Calculations on holes in BaBi2O6 [Fddd] with r2SCAN + SOC yield a highest power factor over relaxation time (900 K) of 19 ×10¹⁰ W/(m K² s).
Calculations on holes in ZnMoO4 [C2/c] with HSE06 + SOC yield a highest power factor over relaxation time (300 K) of 15 ×10¹⁰ W/(m K² s), a highest power factor over relaxation time (600 K) of 31 ×10¹⁰ W/(m K² s) and a highest power factor over relaxation time (900 K) of 36 ×10¹⁰ W/(m K² s).
Calculations on holes in monoclinic K2SnCl6 with HSE06 + SOC yield a highest power factor over relaxation time (600 K) of 20 ×10¹⁰ W/(m K² s) and a highest power factor over relaxation time (900 K) of 22 ×10¹⁰ W/(m K² s).
Calculations on holes in monoclinic YBO3 with HSE06 + SOC yield a highest power factor over relaxation time (900 K) of 28 ×10¹⁰ W/(m K² s).
With HSE06 + SOC, we obtain for holes in triclinic Cd(CH4N2S)2(SCN)2 [P-1, triclinic] (remark: The holes are so heavy that they may hop rather than move in bands, which the calculation assumes) a highest power factor over relaxation time (300 K) of 9.0 ×10¹⁰ W/(m K² s), a highest power factor over relaxation time (600 K) of 15 ×10¹⁰ W/(m K² s) and a highest power factor over relaxation time (900 K) of 17 ×10¹⁰ W/(m K² s).
Calculations on holes in triclinic CaBi6O4(PO4)4 [P-1, triclinic] with HSE06 + SOC (remark: The holes are so heavy that they may hop rather than move in bands, which the calculation assumes) yield a highest power factor over relaxation time (600 K) of 11 ×10¹⁰ W/(m K² s) and a highest power factor over relaxation time (900 K) of 13 ×10¹⁰ W/(m K² s).
Calculations on holes in Sr2ZnGe2O7 melilite with r2SCAN + SOC (remark: The holes are so heavy that they may hop rather than move in bands, which the calculation assumes) yield a highest power factor over relaxation time (300 K) of 9.8 ×10¹⁰ W/(m K² s) and a highest power factor over relaxation time (600 K) of 13 ×10¹⁰ W/(m K² s).
With HSE06 + SOC, we obtain for holes in Ca3Ga4O9 [Cmm2] (remark: The holes are so heavy that they may hop rather than move in bands, which the calculation assumes) a highest power factor over relaxation time (900 K) of 4.4 ×10¹⁰ W/(m K² s).